Computed values

| Crystal | Space group | Method | Formation energy per atom [eV/atom] |
|---|---|---|---|
| NiRh6Ir | P4/mmm | DFT (r2SCAN) | 0.01 |
| CNiRu2Y | #123 | DFT (r2SCAN) | -0.21 |
| AgNi2Sr6 | #71 | DFT (r2SCAN) | 0.01 |
| NiPdIn4 | I4/mcm | DFT (r2SCAN) | -0.28 |